{"compound": "amorphous Ga-Zn oxide (Ga:Zn = 1:2)", "system": "Zn atom (bonded to 4 O; 3.76 Å from the defect) at an O vacancy with one H 2.6 Å away (charge -1; as H on metal; the missing O was bonded to 4 Zn; the metals nearest to the vacant site are Zn at 1.5 Å, Zn at 1.6 Å, Zn at 1.8 Å, Zn at 2.1 Å and Zn at 3.5 Å)", "method": "DFT (r2SCAN)", "remark": "not checked against measurements; a learned potential made the glass; metals trap two of the electrons, and in HSE06 such forms are almost never as stable as charge +1; without the cell's charged background, about 0.2 eV higher per unit of positive charge; with the core hole its sign may differ", "ΔEB(Zn 1s, initial state) with respect to the pristine-film Zn average [eV]": -0.16, "initial-state Zn 1s core-level shift (CLS) from the same atom's binding energy in the pristine structure [eV]": -0.15}
{"compound": "non-crystalline In-Zn oxide of metal composition In:Zn = 1:5", "system": "Zn atom (bonded to 3 O and 1 H; to 3 O without the defect; 1.66 Å from the defect) at interstitial H (charge -1; as H on metal; nearest metals Zn at 1.6 Å, Zn at 1.7 Å, Zn at 2.4 Å, Zn at 2.5 Å and In at 3.1 Å)", "method": "DFT (r2SCAN)", "remark": "not checked against measurements; a learned potential made the glass; usually not the lowest form at this charge; without the cell's charged background, about 0.2 eV higher per unit of positive charge; with the core hole its sign may differ", "ΔEB(Zn 1s, initial state) with respect to the pristine-film Zn average [eV]": 0.57, "initial-state Zn 1s core-level shift (CLS) from the same atom's binding energy in the pristine structure [eV]": -0.50}